crystal  space group  theory  result
BaSr2Zn2Ge2  R-3m  r2SCAN+rVV10  C_abs/V of a small sphere in water (400–700 nm) 21 μm²/μm³; C_abs/V of a small sphere in water (700–1350 nm) 5.7 μm²/μm³
potassium strontium mercury antimonide KSrHgSb  #216  r2SCAN+rVV10  avg. Bader vol. (K) 19.9 Å³; avg. Bader vol. (Sr) 21.7 Å³; avg. Bader vol. (Hg) 37.1 Å³; avg. Bader vol. (Sb) 50.8 Å³
Mg3Pt2Zn intermetallic  #65  r²SCAN  shortest Mg–Pt bond length 2.70 Å; shortest Mg–Zn bond length 2.75 Å
Ba2AsTe4  P21/m  r2SCAN+rVV10  PDOS(EF) of barium 5d orbitals per eV per atom of Ba 0.036; PDOS(EF) of arsenic 4s orbitals per eV per atom of As 0.073; PDOS(EF) of arsenic 4p orbitals per eV per atom of As 0.10; PDOS(EF) of tellurium 5s orbitals per eV per atom of Te 0.006; PDOS(EF) of tellurium 5p orbitals per eV per atom of Te 0.19
C12H16Cl2N2Si  #2  r2SCAN+rVV10  elastic stiffness C11 17.6 GPa; elastic stiffness C12 11.4 GPa; elastic stiffness C13 9.9 GPa; elastic stiffness C22 22.3 GPa; elastic stiffness C23 10.2 GPa; elastic stiffness C33 22.6 GPa
PbMg(SO4)2  C2/m  r²SCAN  per-atom electron population of the occupied O(2p) states 4.9; occupied O 2p band center relative to the valence band maximum -2.83 eV
Ti3Al5 intermetallic  #47  r²SCAN  width of the photon-energy range with hyperbolic dispersion 0.00 eV; interband ε2 averaged over 800–2500 nm 34
Ta2CrO5N  #1  r2SCAN+U  volume 11.2 Å³/atom
nickel cobalt oxide NiCo3O8  #166  r2SCAN+U+rVV10  slope of Eg versus pressure -38.0 meV/GPa; theoretical dE_g/d ln V 1.83 eV; theoretical V(∂Eg^dir/∂V) 3.44 eV; slope of ln(magnetic moment) vs. ln(volume) 0.26; bulk modulus (K) 48.1 GPa
BaSrMgGa intermetallic  #216  r²SCAN  Drude plasma frequency 3.86 eV; root-mean-square Fermi velocity 4.46 ×10⁵ m/s; resistivity–mean free path product (ρλ) 16.8 ×10⁻¹⁶ Ω m²
strontium copper phosphide SrCu2P2  #139  r²SCAN  imaginary dielectric function ε2 (interband only) at 0.5 eV 7.2; imaginary dielectric function ε2 (interband only) at 0.75 eV 6.2; imaginary dielectric function ε2 (interband only) at 1 eV 8.2; imaginary dielectric function ε2 (interband only) at 1.25 eV 9.0; imaginary dielectric function ε2 (interband only) at 1.5 eV 17; imaginary dielectric function ε2 (interband only) at 2 eV 12
cesium rhodium telluride CsRhTe2  #166  r2SCAN+rVV10 shifted to the HSE06 gap  theoretical absorption onset energy minus bandgap 0.04 eV; threshold energy for direct absorption of 10 per micrometer 1.61 eV; absorption coefficient at 589 nm from direct transitions 49 per μm; η_max of an ideal 0.5 μm thick solar cell (direct transitions only) 31.5 %
C12H14AgN7O3  #15  r2SCAN+rVV10  hull distance 342 meV/atom; atomisation energy per atom 4.67 eV atom⁻¹; mass per unit volume 2.05 g cm⁻³
CaPdIn intermetallic  #189  r²SCAN  width of the photon-energy range with hyperbolic dispersion 0.00 eV; interband ε2 averaged over 800–2500 nm 37
Ti2VO6H  #14  r2SCAN+U  elastic stiffness C11 305 GPa; elastic stiffness C12 112 GPa; elastic stiffness C13 124 GPa; elastic stiffness C22 206 GPa; elastic stiffness C23 115 GPa; elastic stiffness C33 376 GPa
C14H12O5S  #2  r2SCAN+rVV10  hull distance 269 meV/atom; atomisation energy per atom 5.04 eV atom⁻¹; mass per unit volume 1.54 g cm⁻³
MnKHP3O10  #2  r2SCAN+U  elastic stiffness C11 84.6 GPa; elastic stiffness C12 0.3 GPa; elastic stiffness C13 0.8 GPa; elastic stiffness C22 88.0 GPa; elastic stiffness C23 21.6 GPa; elastic stiffness C33 45.5 GPa
LaMgInBi3 intermetallic  #11  r2SCAN+rVV10  bulk elastic modulus 39 GPa
Sr2Ni2Zn15 intermetallic  #166  r²SCAN  L* (CIELAB colour) 85; CIELAB red-green coordinate a* 0.00; colour coordinate b* 1; CIE 1976 a,b chroma 1
BaSrIn6  Pmm2  r²SCAN  λ_dip (reflectance) 570 nm; reflectivity at the bottom of the spectral dip 62 %
Sr2AgSn6 intermetallic  #38  r²SCAN  per-atom electron population of the occupied Ag(4d) states 9.8; silver 4d band centre (filled states only, Fermi level at zero) -5.57 eV; per-atom electron population of the occupied Sn(5s) states 1.6; tin 5s band centre (filled states only, Fermi level at zero) -7.16 eV; per-atom electron population of the occupied Sn(5p) states 2.9; tin 5p band centre (filled states only, Fermi level at zero) -2.46 eV
strontium copper sulfide SrCu3S3  #176  r²SCAN  ε′(633 nm) 3.1; imaginary part of the dielectric function at 633 nm 0.75
Ba3Ca7Ga4 intermetallic  #12  r²SCAN  shortest Ca–Ga bond length 3.13 Å; shortest Ba–Ga bond length 3.62 Å
lithium yttrium scandium telluride Li3YSc2Te6  #12  r2SCAN+rVV10  electric field gradient (EFG) Vzz at yttrium nuclei -0.28 ×10²¹ V/m²; Y-site field-gradient asymmetry parameter 0.94; electric field gradient (EFG) Vzz at scandium nuclei -0.48 ×10²¹ V/m²; Sc-site field-gradient asymmetry parameter 0.15; magnitude of the Sc quadrupole coupling constant 2.58 MHz; highest nuclear quadrupole resonance frequency of scandium 0.552 MHz